the bond-breaking step that turns adsorbed SiH₃Cl into adsorbed SiH₂Cl plus hydrogen adatom on Co/Si-terminated CoSi(100) was studied in optB88-vdW//rev-vdW-DF2 (remark: the same calculation in rev-vdW-DF2 missed its lab check; it probably has a faster way to split), where its forward activation barrier from the adsorbed reactant equals 0.37 eV and its transition-state energy relative to the gas-phase reactant equals -1.12 eV. Pb substituting for Ge at an intrinsic stacking fault (ISF) on (111) in Ge (germanium) (#227) (net charge 0, measured from its energy on the bulk site) was studied in HSE06 on r2SCAN geometries (VASP) (remark: not checked against measurements), where its relative energy of the site with local hexagonal stacking at a distance of 0.4 Å from the middle of the fault equals -0.050 eV and its relative energy of the site with local hexagonal stacking at a distance of 2.9 Å from the middle of the fault equals -0.039 eV. Within RPBE//rev-vdW-DF2, SiHCl(ads) → SiH(ads) + Cl(ads) on Si-terminated Mo₃Si(110) is found to have a forward activation barrier from the adsorbed reactant of 0.64 eV. Within RPBE//rev-vdW-DF2, a (112) slab of CuAl₂ (copper dialuminide) (#140) (outer planes as cut: Al2Cu2/Al/Al/Al2Cu2 at depths of 0.0/0.7/1.4/2.1 Å, axes: 6.0 × 6.0 × 4.9 Å) (remark: not checked against measurements) is found to have an electron work function of 4.41 eV. Within RPBE ΔSCF on r2SCAN+rVV10 geometries, a Cl atom (bonded to Si and Co of the surface) of reacted BCl3 (split into BCl2 (on Co and Si) and Cl (on Co and Si)) on clean CoSi₂(111) with the surface stacking sequence Si/Co/Si (surface coverage 0.91 nm⁻²) (remark: its lab check passed, but had no case like this; other products may be lower) is found to have a Cl 2p3/2 core-level binding energy (CLBE, Fermi-level reference, aligned to one measured peak) of 198.79 eV. Within HSE, the Sb_As defect in B3 aluminium arsenide (zero net charge) is found to have a Sb–Al interatomic distance (4 closest Al neighbours) of 2.59 Å and a Sb–Al stretching force constant for the 4 nearest Al neighbors of 6.6 eV/Å². Ag on Ta(100) in pseudomorphic registry was studied in r2SCAN+rVV10 (remark: this method missed its lab check on wetting), where its wetting energy per atom for monolayer 1 (relative to unstrained bulk metal, negative if wetting is favorable) equals -0.42 eV, its per-atom energy of added monolayer 2 with the unstrained bulk metal as zero equals -0.18 eV, its per-atom energy of added monolayer 3 with the unstrained bulk metal as zero equals 0.06 eV, its excess surface energy of the monolayer-covered substrate over the bare substrate, bulk-metal reference equals -0.62 J/m^2, its energy released per atom on forming the first monolayer from free gas-phase atoms (positive if exothermic) equals 3.59 eV and its energy per atom to bury the first monolayer beneath the top substrate layer equals 2.29 eV. the transfer of one bromine atom from adsorbed MoO₂(NH₂)Br to the Mo/N-terminated β-Mo₂N(001) surface to leave adsorbed MoO₂(NH₂) was studied in rev-vdW-DF2 (remark: this method missed its lab check), where its forward activation barrier from the adsorbed reactant equals 0.26 eV. Within LDA, polar Pca2₁ HfO₂ containing Ba on 6.25% of cation sites together with compensating O-site vacancies on 3.12% of O sites (mechanically free, single Hf₃₀Ba₂O₆₂ SQS, monodomain, long axis as 1, polarization as 3, sign of P taken from the fluorite reference) (remark: not checked against measurements) is found to have a d33 of -3.2 pm/V, a d31 of -1.0 pm/V, a d32 of -3.6 pm/V, a d15 of -2.4 pm/V, a d24 of 5.3 pm/V and a clamped-film piezoelectric coefficient d33,f along c of -4.69 pm/V. a germanium vacancy close to the interface between SiO₂ and Si₀.₇₅Ge₀.₂₅(001) strained to the Si lattice constant (0.5 angstroms inside the Si₀.₇₅Ge₀.₂₅ from interface 1, at a site with 1 Ge and 3 Si bonds) was studied in HSE (remark: one site in one model), where its net spin moment of the cell at charge -2 equals 0.00 μ_B and its shortest interatomic distance across the vacant site, Si-Ge, for charge state q = -2 equals 2.34 Å. gaseous SiHClBr (name: bromochlorosilyl radical) was studied in CCSD(T)//ωB97X-D3(BJ) (remark: not checked against measurements), where its vertical IP equals 8.76 eV, its E(neutral) − E(anion) with both at the neutral equilibrium geometry equals 1.58 eV, its electron affinity E(optimized neutral) − E(optimized anion) equals 2.47 eV and its VDE (anion) equals 3.19 eV. Within transition-state theory on ωB97M-V//r2SCAN+rVV10, bis(ethylcyclopentadienyl)ruthenium adsorbed on a full inhibitor layer of butanal (bound by butanal + H* → C4H9O*; 3.0 per nm²) on hydroxylated m-ZrO₂(1̄11) surface (4.5 bridging OH/nm²) (1.33 nm² periodic slab, gas held at 10 Pa) (remark: not checked against measurements; with estimated vibrations) is found to have a log10 of the equilibrium fractional coverage of the molecular (non-dissociated) precursor state at 250 °C, ignoring its reactions of -6.9. the tetragonal polymorph of ZrO₂ (P42/nmc) with 12.5% of its cation sites taken by Gd and 12.5% by Ta (stress-free, Zr₂₄Gd₄Ta₄O₆₄ SQS supercell, one configuration) was studied in HSE (remark: the same calculation in r2SCAN+rVV10 missed its lab check), where its mean static k value at fixed strain equals 40.4, its lowest principal static dielectric constant at constant strain equals 24.2, its intermediate principal static κ at fixed strain equals 47.5 and its highest principal static k value at fixed strain equals 49.5. Within DD-PBE0, nitrogen incorporated in place of oxygen in an amorphous In-Zn-O network (In-to-Zn ratio of 1 to 1) (where the host O atom was bonded to Zn at 1.93, 1.95 and 2.18 Å and to In at 2.05 Å) (remark: a learned potential made the glass; not checked against measurements, and a related check on crystals missed; a single hole may be bound too weakly; one site in one model) is found to have a (+1/0) CTL below the CBM of 0.62 eV, a (0/-1) CTL below the CBM of 0.77 eV, a (+1/0) CTL above the VBM of 2.05 eV and a (0/-1) CTL above the VBM of 1.90 eV. Within rev-vdW-DF2, CN(ads) → C(ads) + N(ads) on Mo(110) covered with 10.7 O atoms nm⁻² (A = 1.12 nm²) (remark: this method missed its lab check on clean surfaces' barriers; the layer rearranges into a higher form than its reference, and a lower one may exist; the layer has a lower arrangement that the search missed; the barrier may be far too high, as the path may not begin at the reactant's lowest pose; the surface itself rearranges) is found to have a transition-state energy relative to the separately adsorbed products of 2.41 eV. one Hf atom on a free-standing pristine SnS₂ monolayer with the octahedral 1T structure was studied in r2SCAN+rVV10 (remark: not checked against measurements; assumes that the spin changes freely), where its ΔE‡ for passage through the sheet from the most stable site equals 3.93 eV.